DFT results

oxidation reaction of SiH3-GeH3 (cluster representation of SiGe) at its Si–Ge bond with the aqueous H2O2/F⁻ system, multi-step oxidation pathway, 3 extra explicit waters, 1 mol L⁻¹ pre-associated etchant; LC-ωPBE-D3(BJ)/SMD//B3LYP-D4 (remark: this method missed its lab check); Gibbs energy of the reactant complex relative to the separated reactants (25 °C) 22.9 kJ/mol; Gibbs energy of the first transition state relative to the separated reactants (Si-O forms and 2 H transfers, 25 °C) 78.6 kJ/mol; Gibbs energy of the intermediate relative to the separated reactants (adduct, 25 °C) 79.6 kJ/mol; Gibbs energy of the second transition state relative to the separated reactants (Ge-O forms, Si-Ge breaks, O-O breaks and H transfer, 25 °C) 126.4 kJ/mol; Gibbs energy of the product complex relative to the separated reactants (25 °C) -394.5 kJ/mol
breaking of the Si-O bond in a cluster model of SiO2, Si(OH)F2-OSiH3, on reaction with OH⁻ in the aqueous phase, explicit solvation by 2 further H2O, 1 mol dm⁻³ etchant, by an associative mechanism; LC-ωPBE-D3(BJ)/SMD//B3LYP-D4 (remark: this method missed its lab check); Gibbs energy of the reactant complex relative to the separated reactants (25 °C) -44.3 kJ/mol; Gibbs energy of the first transition state relative to the separated reactants (Si-O forms and 2 H transfers, 25 °C) 7.5 kJ/mol; Gibbs energy of the intermediate relative to the separated reactants (adduct, 25 °C) -64.3 kJ/mol; Gibbs energy of the second transition state relative to the separated reactants (Si-O breaks, 25 °C) -8.5 kJ/mol; Gibbs energy of the product complex relative to the separated reactants (25 °C) -53.7 kJ/mol
rupture by the aqueous HF2⁻ anion of the silicon-silicon bond in the Si(OSiH3)(SiH3)2-SiH3 cluster used to model silicon covered by its native oxide, explicit solvation by 3 further H2O, 1 mol dm⁻³ etchant, by an associative mechanism; ωB97M-V/C-PCM//B3LYP-D4 (remark: this method missed its lab check); Gibbs energy of the reactant complex relative to the separated reactants (25 °C) 39.6 kJ/mol; Gibbs energy of the first transition state relative to the separated reactants (Si-F forms and 2 H transfers, 25 °C) 58.9 kJ/mol; Gibbs energy of the first intermediate relative to the separated reactants (adduct, 25 °C) 43.0 kJ/mol; Gibbs energy of the second intermediate relative to the separated reactants (with the bond broken and a new group on the center, 25 °C) 78.4 kJ/mol; Gibbs energy of the product complex relative to the separated reactants (25 °C) -86.3 kJ/mol
aqueous cleavage of the Si-As bond of SiH2(OH)-AsH2 (a cluster model of arsenic-doped silicon) by HF2⁻ with NH4⁺, with 3 extra water molecules treated explicitly, 1 mol L⁻¹ preassembled etchant, via an associative pathway; r2SCAN-D4/SMD//B3LYP-D4 (remark: this method missed its lab check); Gibbs energy of the reactant complex relative to the separated reactants (25 °C) 15.3 kJ/mol; Gibbs energy of the first transition state relative to the separated reactants (Si-F forms and H transfer, 25 °C) 44.6 kJ/mol; Gibbs energy of the intermediate relative to the separated reactants (adduct, 25 °C) 34.1 kJ/mol; Gibbs energy of the product complex relative to the separated reactants (25 °C) -68.2 kJ/mol